Computed values

Co1 Mn5 (space group Cmmm, No. 65) by SevenNet-l3i5 (machine-learned potential) -> compression modulus 308 GPa
SrAuZn (space group Pnma) by PET-OMat-S (machine-learned potential) -> compression modulus 45 GPa
Al2 Ni3 Pt3 (space group Fmmm, No. 69) by r²SCAN -> compression modulus 220 GPa
Se4 Zr5 (space group I4/m, No. 87) by MACE-MPA-0 (machine-learned potential) -> compression modulus 85 GPa